First-principles data

When Rh3PtSn4 (space group Pm) is calculated with r2SCAN, the mean Bader basin volume V_Bader of Rh is 19.2 Å^3, the mean Bader basin volume V_Bader of Pt is 22.2 Å^3 and the mean Bader basin volume V_Bader of Sn is 18.1 Å^3.
We ran r2SCAN on Ca5Au2Cd (space group I4/mcm) and found that its E_f is -0.60 eV atom⁻¹.
We ran r2SCAN on Zr3Al (space group I4/mmm) and found that its 450 nm reflectance is 54 %, its 550 nm reflectance is 57 %, its 633 nm reflectance is 55 % and its 650 nm reflectance is 56 %.
We ran r2SCAN on La2MgAu3Ge4 (space group P-4m2) and found that its absorption cross section per unit volume of a small sphere in water from 400 to 700 nm is 14 μm²/μm³ and its absorption cross section per unit volume of a small sphere in water from 700 to 1350 nm is 6.2 μm²/μm³.
We ran r2SCAN on K2ZrF6 (space group Cmcm) and found that its principal EFG component Vzz at the K site is 0.53 ×10²¹ V/m², its EFG asymmetry (K) is 0.17, its K quadrupolar coupling magnitude is 0.776 MHz, its highest K NQR frequency is 0.390 MHz, its principal EFG component Vzz at the Zr site is -8.28 ×10²¹ V/m² and its EFG asymmetry (Zr) is 0.78.
When Na2CeSb2S6 (space group C2/m) is calculated with r2SCAN+rVV10 shifted to the HSE06 gap, the calculated absorption onset energy minus bandgap is 0.27 eV, the direct absorption onset at α = 10 μm⁻¹ is 1.91 eV, the direct absorption coefficient at 589 nm is 17 per μm and the theoretical maximum power conversion efficiency of a 0.5 μm thick solar cell from direct absorption is 23.4 %.
When TlCdCrF6 (space group Imma) is calculated with r2SCAN+U shifted to the HSE06 gap, the refractive index extrapolated to infinite wavelength is 1.63, the clamped-ion dielectric permittivity ε(∞) is 2.66, the refractive index at 589 nm is 1.65, the long-wavelength birefringence is 0.024, the 589 nm birefringence is 0.026 and the reciprocal dispersive power is 49.
When CsPbBr2Cl (space group Cmcm) is calculated with r2SCAN+rVV10 shifted to the HSE06 gap, the refractive index extrapolated to infinite wavelength is 1.96, the clamped-ion dielectric permittivity ε(∞) is 3.83, the refractive index at 589 nm is 2.03, the long-wavelength birefringence is 0.061, the 589 nm birefringence is 0.070 and the reciprocal dispersive power is 19.
We ran r2SCAN on NiTeSe2 (space group R-3m) and found that its largest sphere-integrated spin magnetisation is 0.71 Bohr magnetons.
When Ag2Hg2Te3O12 (space group P2_1/c) is calculated with r2SCAN shifted to the HSE06 gap, the refractive index extrapolated to infinite wavelength is 2.10, the clamped-ion dielectric permittivity ε(∞) is 4.40, the refractive index at 589 nm is 2.22, the long-wavelength birefringence is 0.083, the 589 nm birefringence is 0.121 and the direct absorption onset at α = 1 μm⁻¹ is 1.80 eV.
When KErCl4 (space group C2/c) is calculated with r2SCAN+rVV10 shifted to the HSE06 gap, the index of refraction at 589 nm for light polarized 5° from the c-axis is 1.64, the refractive index at 589 nm for light polarized almost perpendicular to the bc plane is 1.65 and the index of refraction for b-polarized light (589 nm) is 1.66.
We ran r2SCAN+U on MnCmO4 (space group I41/amd) and found that its per-atom electron population of the occupied Mn(3d) states is 4.8, its occupied Mn 3d band center relative to the valence band maximum is -4.39 eV, its Cm 6d orbital occupancy per atom is 1.1, its mean energy of filled Cm 6d states referenced to the top of the valence band is -3.69 eV, its Cm 5f orbital occupancy per atom is 7.1 and its mean energy of filled Cm 5f states referenced to the top of the valence band is -0.91 eV.
When C2H9NO6P2 (space group P-1) is calculated with r2SCAN+rVV10, the average electron effective mass is 0.77 mₑ.
When RbO3 (space group P2_1/c) is calculated with r2SCAN, the principal EFG component Vzz at the Rb site is -2.29 ×10²¹ V/m², the EFG asymmetry (Rb) is 0.36, the Rb quadrupolar coupling magnitude is 7.39 MHz and the highest Rb NQR frequency is 3.77 MHz.
When K2VF5·H2O (space group C2/c) is calculated with r2SCAN+U, the Curie transition temperature is 0.24 K, the mean-field ordering temperature is 0.78 K, the TCW is 0.78 K, the energy span of the magnon dispersion is 0.41 meV, the spin wave stiffness parameter Dsw is 0.26 meV Å² and the exchange stiffness is 0.00 pJ/m.
We ran r2SCAN+rVV10 on C12H16Cl4CuN2 (space group C2/c) and found that its hull distance is 139 meV per atom, its cohesive energy of the solid is 4.50 eV atom⁻¹ and its theoretical density is 1.69 g/cm3.
When Ca2MnO4 (space group Cmce) is calculated with r2SCAN+U shifted to the HSE06 gap, the index of refraction along a at a wavelength of 589 nm is 2.31, the index of refraction for b-polarized light (589 nm) is 2.34 and the refractive index along the c axis at 589 nm is 2.34.
When SrRhZn11 (space group C2/m) is calculated with r2SCAN, the Im ε_inter at ħω = 3 eV is 13 and the Im ε_inter at ħω = 5 eV is 5.3.
We ran r2SCAN on YAgSnS3 (space group Pnma) and found that its effective mass of holes in the a direction is 0.73 mₑ, its b-axis hole effective mass is 0.77 mₑ and its hole effective mass along c is 1.5 mₑ.
When Y2MnAl3 (space group R-3m) is calculated with r2SCAN, the unscreened Drude ħω_p is 3.64 eV, the lowest principal unscreened plasma frequency is 3.47 eV, the lowest volume plasmon energy Ep is 14.36 eV, the −Re(ε)/Im(ε) at a wavelength of 633 nm is 0.22, the absorptance averaged over the solar spectrum in the opaque limit is 42 % and the visible light transmittance of a 10 nm film is 27 %.
We ran r2SCAN on HgGaF6 (space group P-1) and found that its E_f is -2.02 eV atom⁻¹.
When Zr2Pd9Cu (space group P4/mmm) is calculated with r2SCAN, the elastic constant C11 is 231 GPa, the elastic constant C12 is 152 GPa, the elastic constant C13 is 150 GPa, the elastic constant C33 is 225 GPa, the elastic constant C44 is 95.9 GPa and the elastic constant C66 is 89.8 GPa.
When PaI2Br2 (space group Pbam) is calculated with HSE06, the calculated E_gap is 2.21 eV.
When NiZn8Ga2 (space group C2/m) is calculated with r2SCAN, the ωp is 5.88 eV, the RMS Fermi velocity is 9.38 ×10⁵ m/s, the λ × ρ0 is 14.2 ×10⁻¹⁶ Ω m², the smallest intraband plasma frequency is 4.64 eV, the maximum plasma frequency is 7.29 eV and the ρ × λ (best axis) is 9.83 ×10⁻¹⁶ Ω m².
We ran r2SCAN on Sr2Cu3ZnAs4 (space group P-4m2) and found that its principal EFG component Vzz at the Sr site is 1.52 ×10²¹ V/m², its EFG asymmetry (Sr) is 0.61, its Sr quadrupolar coupling magnitude is 11.2 MHz, its highest Sr NQR frequency is 1.81 MHz, its principal EFG component Vzz at the Zn site is -0.40 ×10²¹ V/m² and its EFG asymmetry (Zn) is 0.00.
We ran r2SCAN on Sc2Hf2Ag (space group I4/mmm) and found that its ρλ figure of merit along the worst transport axis is 20.8 ×10⁻¹⁶ Ω m² and its spin polarisation of the current is -5 %.
When ZrTi5 (space group C2/c) is calculated with r2SCAN, the compression modulus is 101 GPa.
We ran r2SCAN+U on Li5VO(PO4)2 (space group Ibam) and found that its average electron effective mass is 3.30 mₑ.
We ran r2SCAN on CaRhIrP2 (space group P3_221) and found that its average electron effective mass is 1.20 mₑ.
We ran r2SCAN on CaMgPd4Sn2 (space group R-3m) and found that its Mg quadrupolar coupling magnitude is 2.84 MHz, its highest Mg NQR frequency is 0.853 MHz, its principal EFG component Vzz at the Sn site is 7.34 ×10²¹ V/m² and its EFG asymmetry (Sn) is 0.00.
We ran r2SCAN on Zr6Ni16Ga7 (space group Fm-3m) and found that its compression modulus is 176 GPa.
When K4Ba2GeP4 (space group Cc) is calculated with r2SCAN+rVV10, the density-of-states mass of conduction electrons is 0.30 mₑ, the conduction band effective density of states Nc at room temperature is 4.2e+18 cm^-3, the energy separation to the next conduction band is 0.85 eV, the hole effective mass mh* is 2.8 mₑ, the m*_DOS,h is 2.5 mₑ and the NV (300 K) is 1e+20 cm^-3.